According to DFT (r2SCAN), YGe64 (yttrium germanide) [P-43m, no. 215] has a maximum zone-center phonon frequency without the nonanalytic correction of 303 cm-1, a lowest optical phonon frequency of 56 cm-1 and an Y vibrational wavenumber (in phase with its own images) of 181.9 cm-1. According to DFT (r2SCAN), C3 N1 Sc8 [R-3m, no. 166] has a maximum zone-center phonon frequency without the nonanalytic correction of 601 cm-1, a lowest optical phonon frequency of 172 cm-1 and an RMS phonon frequency of 332 cm-1. According to DFT (r2SCAN), α-Y2Si2O7 has a maximum zone-center phonon frequency without the nonanalytic correction of 1050 cm-1, a wavenumber of the most intense Raman band in the 120–400 cm⁻¹ region of 362 cm-1, a Raman scattering efficiency of the strongest peak in the 120–400 cm⁻¹ range of 12.4 10⁻⁹ per cm and steradian, an integrated intensity of the strongest Raman peak between 120 and 400 cm⁻¹ relative to the whole spectrum of 6 % and a Raman efficiency summed over all non-longitudinal modes between 120 and 400 cm⁻¹ of 82.3 10⁻⁹ per cm and steradian. According to DFT (r2SCAN), ScHf2N3 (scandium hafnium nitride) [P-3m1, no. 164] has a maximum zone-center phonon frequency without the nonanalytic correction of 537 cm-1, a lowest optical phonon frequency of 109 cm-1 and a Sc vibrational wavenumber (in phase with its own images) of 248 cm-1.